First-principles data

## I4/mcm CoSn2(101) on R-3 In6WO12(12-3-1)
r2SCAN+rVV10 results
remark: this method failed a lab check: work of separation
W_sep: 1.01 J/m^2

## film of cubic sodium chloride (100) on monoclinic hafnium oxide (111)
r2SCAN+rVV10 results
W_sep: 0.517 J/m^2
shortest film–substrate distance: 2.21 Å
interface dipole potential step ΔV: -1.12 eV